Calculated properties

Calculations on thermal ALD of Ru on Ru(0001) from Ru(MeCp)2, then O2, then CH3OH (doses: 10 Pa for 2 s then 100 Pa for 10 s then 100 Pa for 10 s, with 5 s purges) with a mean-field microkinetic model on optB88-vdW//rev-vdW-DF2 (worse than guessing on published processes) (remark: this model missed its lab check; the model has no sink for the precursor's carbon, so any that stays limits growth; self-limited growth) yield a net Ru growth per cycle (200 °C) of 0.27 atoms/nm², a net Ru growth per cycle (300 °C) of 1.4 atoms/nm² and a net Ru growth per cycle (400 °C) of 0.78 atoms/nm².